Computed values

CsSi₈H (space group P2₁/m, #11); r²SCAN; ΔE_f -0.05 eV per atom